Computed values

r²SCAN+rVV10 predicts that HfCp2Me2 adsorbed on Co(0001), with a full layer of H in fcc hollows (not dissociated, surface concentration 1.19E14 cm-2) has a shortest non-bonded adsorbate H to surface Co distance of 2.94 Å.